Simulation summary

[r²SCAN on r²SCAN+rVV10 geometries] bare anatase-phase TiO₂ (101) substrate, surface Ti atom (bonded to 5 O, and to Cl of the adsorbate; 0.6 Å below the adsorbate-free surface's top heavy atom) beside reacted SiHCl3 (split into Cl2HSi (on O and Ti) and Cl (on Ti)), θ = 0.86 nm⁻² (remark: other products may be lower): initial-state Bader charge of Ti (no core hole) = 2.29 e, final-state Bader charge of Ti, including the core-hole charge = 2.06 e